DFT results

1. Ge-alloyed polar Pca2₁ ZrO2 with Ge on 9.38% of cation sites, zero pressure, one Zr29Ge3O64 SQS: r2SCAN+rVV10 (remark: the polar phase is strongly distorted) mean Ge charge state from Bader partitioning, positive for electron loss 2.53 e, mean Zr charge state from Bader partitioning, positive for electron loss 2.69 e, mean O charge state from Bader partitioning, positive for electron loss -1.34 e
2. monoclinic ZrO2 (P21/c), 6.25% Ge on cation sites, with adjacent dopant planes stacked along the polar phase's c axis, fully relaxed Zr30Ge2O64 supercell: r2SCAN+rVV10 mean Ge charge state from Bader partitioning, positive for electron loss 2.52 e, mean Zr charge state from Bader partitioning, positive for electron loss 2.68 e, mean O charge state from Bader partitioning, positive for electron loss -1.34 e